DFT results

- Pd8SbP2 (C2/m), (100) surface, 3.5 Å film: HSEsol (remark: doubtful: the k-mesh, or the interpolation on it, may be too coarse) work function 4.84 eV
- (100)-oriented BaMnRhP₂ surface (I4̄m2), 5.9 Å film: DFT (r2SCAN) (remark: doubtful) surface energy 0.97 J/m2
- V2FePt5 (Cmmm): DFT-PBEsol (remark: doubtful) formation energy -0.46 eV/atom
- ordered ZrIn₀.₅Al₀.₅ (I4̄m2): DFT-PBEsol lowest optical phonon at the zone centre (negative if imaginary) 102.7 cm⁻¹
- (001)-oriented Au₃In₂Bi₂ surface (C2/m), 5.7 Å film: DFT (r2SCAN) work function 3.98 eV
- Co3NiAl4 (P4/mmm), neutral Al vacancy (next to 8 Co), 32-atom cell, from the pure elements: DFT (r2SCAN) formation energy 3.83 eV
- Ba₄Cd₂As₃P (Cm): PET-OMat-S (machine-learned potential) transverse speed of sound in a polycrystal 1.671 km/s, elastic Debye temperature 173.7 K
- (101̄0)-oriented Ge₂Si surface (P3̄m1), 3.4 Å film, hydrogen-capped: hybrid DFT (HSE06) electron affinity 2.44 eV
- Ti2CuAl3 (P63/mmc), (10-10) surface, 8.9 Å film: DFT-PBEsol surface energy 1.88 J/m2
- CdZnSnSe₄ (I4̄), point defect Nb_Sn, 1 in 5: DFT (r2SCAN) net spin moment of the cell 1 μB, largest spin moment on one atom 0.634 μB
- V₂PdCu (P4/mmm): DFT (r2SCAN) lattice constant a 3.634 Å, lattice constant c 3.966 Å
- ordered Y₂Si₁.₅Ge₁.₅ (Cm): mBEEF (remark: doubtful: it includes the strain energy of another functional's geometry) formation energy -0.72 eV/atom